According to r2SCANh, InSbO3 in Pnma has a theoretical bandgap of 2.93 eV.
According to r²SCAN, ZnBeTe2 in P-4m2 has a theoretical bandgap of 1.99 eV.